| formula | space group | case | functional | result |
|---|---|---|---|---|
| Li3PaS4 | #13 | - | r2SCAN meta-GGA | density 4.06 g/cm³; energy above competing phases -58 meV/atom; cohesive energy 4.54 eV/atom |
| Al4O3(AsO4)2 | P-1 | neutral O vacancy | r2SCAN meta-GGA | change of the net moment by a vacancy 0.00 μB |